First-principles data

Ga<sub>3</sub>Ag<sub>2</sub> (space group P-3m1)
functional: DFT-PBEsol
remark: without LO-TO splitting
highest phonon wavenumber at q = 0 (without LO–TO splitting): 171 1/cm

TiNiSb (space group P4/nmm)
functional: DFT-PBEsol
remark: without LO-TO splitting
highest phonon wavenumber at q = 0 (without LO–TO splitting): 256 1/cm

In5GaSb6 (space group P-4m2)
functional: DFT-PBEsol
remark: without LO-TO splitting
highest phonon wavenumber at q = 0 (without LO–TO splitting): 197 1/cm

Mo<sub>2</sub>BSn (space group P6<sub>3</sub>/mmc)
functional: DFT-PBEsol
remark: without LO-TO splitting
highest phonon wavenumber at q = 0 (without LO–TO splitting): 658 1/cm

Cu<sub>2</sub>YLaS<sub>4</sub> (space group P-3m1), +1.5% biaxial strain parallel to (11-20)
functional: DFT-r2SCAN
remark: without LO-TO splitting
highest phonon wavenumber at q = 0 (without LO–TO splitting): 417 1/cm

Ag<sub>3</sub>Zr<sub>2</sub> (space group P4/nmm)
functional: PET-MAD-S 1.6 (machine-learned potential)
remark: without LO-TO splitting
highest phonon wavenumber at q = 0 (without LO–TO splitting): 203 1/cm

AgYBa<sub>2</sub>O<sub>4</sub> (space group P4/mmm)
functional: DFT-r2SCAN
remark: without LO-TO splitting
highest phonon wavenumber at q = 0 (without LO–TO splitting): 633 1/cm

V<sub>3</sub>Ba<sub>2</sub>O<sub>9</sub> (space group P2<sub>1</sub>), +2.25% axial strain along [001] at fixed cross-section
functional: PET-OMat-S (machine-learned potential)
remark: without LO-TO splitting
highest phonon wavenumber at q = 0 (without LO–TO splitting): 883 1/cm

Ta3Mn2Fe (space group P4/mmm)
functional: DFT-PBEsol
remark: without LO-TO splitting
highest phonon wavenumber at q = 0 (without LO–TO splitting): 275 1/cm

ZrTiAg (space group I4mm), +2% uniaxial strain along [100]
functional: EAM (force field)
remark: without LO-TO splitting
highest phonon wavenumber at q = 0 (without LO–TO splitting): 222 1/cm

Ti3Ag (space group Pm-3n), -2% biaxial strain in the (001) plane
functional: DFT-HSE06
remark: without LO-TO splitting
highest phonon wavenumber at q = 0 (without LO–TO splitting): 320 1/cm

CrBa<sub>2</sub>SbO<sub>6</sub> (space group Fm-3m), -0.75% biaxial strain parallel to (111)
functional: DFT-HSE06
remark: without LO-TO splitting
highest phonon wavenumber at q = 0 (without LO–TO splitting): 777 1/cm